Simulation summary

crystal  symmetry  method  energy of mixing from WAu5 and MoAu5 in the Cmmm structure [meV/atom]  Poisson's ratio (Hill average)  longitudinal speed of sound in a polycrystal [km/s]  transverse speed of sound in a polycrystal [km/s]  elastic Debye temperature [K]
monoclinic MoWAu10  No. 12  GGA-PBEsol  -0.724  0.398  3.570  1.471  193.4